SnBiSbTe4, atomically thin sheet
functional: HSE06@PBE
ionisation energy: 5.14 eV

LiCuBr2, atomically thin sheet, in-plane uniaxial ε = -0.5%, ⊥ shortest lattice translation
functional: HSE06+D3(BJ)
remark: doubtful: the reference from which the result counts may be unsound
ionisation energy: 6.76 eV

MoSe2 (molybdenum diselenide), atomically thin sheet
functional: HSE06 hybrid DFT
ionisation energy: 5.73 eV

AuBr (gold monobromide), atomically thin sheet, +6% in-plane uniaxial strain perpendicular to the shortest lattice vector, other dimensions fixed
functional: HSEsol
ionisation energy: 6.10 eV

P2Se3 (diphosphorus triselenide), atomically thin sheet, +2% in-plane uniaxial strain perpendicular to the shortest lattice vector, other dimensions fixed
functional: DFT (PBEsol)
ionisation energy: 5.46 eV

PbSe (lead(II) selenide), atomically thin sheet, biaxially strained in plane by +1.2%
functional: DFT (PBEsol)
ionisation energy: 4.55 eV

GeS (germanium monosulfide), atomically thin sheet
functional: DFT (PBE)
ionisation energy: 5.08 eV

MgCdCl4, atomically thin sheet
functional: PBE0
ionisation energy: 9.22 eV